## Na2TaNbO6 [Pmm2], at 12 GPa
r²SCAN results
volume per atom: 11.7 Å3/atom

## PbGe<sub>2</sub>Se<sub>3</sub> [P-3m1], +0.8% (0001) biaxial strain
GGA-PBEsol results
strain energy: 0.818 meV/atom
half-trace of the in-plane stress tensor (compression negative): 0.745 GPa

## InGa4As5 [R3m], +0.8% uniaxial strain along [1-100]
PET-OMat-S (machine-learned potential) results
volume per atom: 25.1 Å3/atom

## CrTeO₆ [P4mm, No. 99], 20 GPa
PET-MAD-S 1.6 (machine-learned potential) results
volume per atom: 11.7 Å3/atom

## GaAlAsSb [R3m], under uniaxial strain of +2% in the [0001] direction
SCAN results
calculated min. direct gap: 0.598 eV

## Fe<sub>4</sub>Pd<sub>2</sub>PtNi [C2/m]
EAM (force field) results
volume per atom: 12.7 Å3/atom

## manganese chromite [C2/m]
GGA-PBEsol results
E<sub>f</sub>: -1.77 eV/atom

## BaCaTi<sub>2</sub>O<sub>6</sub> [P4/mmm], same cell size and shape as BaSrTi<sub>2</sub>O<sub>6</sub>
GGA-PBE results
⟨d<sub>NN</sub>⟩: 2.137 angstrom
mean bond length between the Ca site and its 12 nearest neighbours: 2.767 angstrom

## HfPtSSe<sub>3</sub> [P3m1]
PBE+D3(BJ) results
volume per atom: 22.0 Å3/atom

## AlBN<sub>2</sub> [R3m]
GGA-PBEsol results
lattice constant a: 2.849 angstrom
lattice parameter c: 14.04 angstrom
density: 3.322 g/cc
⟨d<sub>NN</sub>⟩: 1.642 angstrom

## Mo4SSe5Te2 [P3m1], P3m1 order with 4% unlike pairs
LDA results
remark: doubtful: it includes the strain energy of another functional's geometry
E<sub>f</sub>: -0.60 eV/atom

## rock-salt silver chloride [Fm-3m], +0.8% (111) biaxial strain
GFN1-xTB (tight binding) results
min. optical phonon freq. at Γ (imag. as negative): 120.3 1/cm

## MgSn<sub>3</sub>Zn<sub>2</sub>O<sub>6</sub> [Pm]
MACE-MPA-0+D3(BJ) (machine-learned potential) results
volume per atom: 15.2 Å3/atom

## cubic lithium bismuthide [Fm-3m], under uniaxial strain of -0.75% in the [111] direction
PBE+D3(BJ) results
calculated bandgap energy: 0.34 eV
measured: unstrained Li3Bi (Fm-3m): band gap 0.7 eV (thermal gap)

## GeBiSbS4 [I-4m2]
r²SCAN results
remark: doubtful: it includes the strain energy of another functional's geometry
E<sub>f</sub>: -0.19 eV/atom

## ordered W<sub>0.5</sub>Mo<sub>0.5</sub>N [P-3m1], +0.75% shear deformation between [1-100] and [0001]
GGA-PBE results
density of states within about 0.2 eV of the Fermi energy: 0.432 states/eV per atom
average Fermi velocity: 7.427 10⁵ m/s

## Al4P2AsSb [Amm2]
PET-OMat-S (machine-learned potential) results
B<sub>0</sub>: 67 GPa

## Pb<sub>2</sub>SnGeS<sub>4</sub>, free-standing 2D crystal
LDA results
remark: doubtful
ionization potential (IP): 3.82 eV

## calcium cyanamide [R-3m], -0.5% (0001) biaxial strain
PBE0@PBE results
calculated min. direct gap: 6.447 eV

## Co<sub>2</sub>RuSi [Fm-3m]
TPSS results
density of states within about 0.2 eV of the Fermi energy: 0.834 states/eV per atom
average Fermi velocity: 3.484 10⁵ m/s
degree of spin polarisation around E<sub>F</sub>: -40.62 %
largest atomic spin magnetic moment: 1.481 μ_B

## Zn8S5Se3 [P3m1], +2% biaxial strain in the (0001) plane
r²SCAN results
strain along the (0001) plane normal: -1.166 %

## bismuth indate [R32], +1.5% shear deformation between [1-100] and [11-20]
GGA-PBEsol results
strain energy: 0.497 meV/atom
shearing stress: 0.730 GPa

## Sn<sub>3</sub>GeSi<sub>2</sub>N<sub>8</sub> [Pm]
r²SCAN results
shortest center-to-vertex distance in the Si coordination polyhedron: 1.714 angstrom
d<sub>max</sub> from Si to its first coordination shell: 1.831 angstrom

## Sc<sub>2</sub>ZrO<sub>5</sub> [Cmc2<sub>1</sub>]
rigid-ion Morse (force field) results
G<sub>Hill</sub>: 75.10 GPa
Young's modulus (Voigt–Reuss–Hill average): 197.5 GPa
Poisson's ratio (Voigt–Reuss–Hill average): 0.315
longitudinal wave speed c<sub>L</sub> in a polycrystal: 8.380 km/s
transverse acoustic velocity v<sub>T</sub> in polycrystalline form: 4.354 km/s
Debye temperature from elastic constants: 606.5 K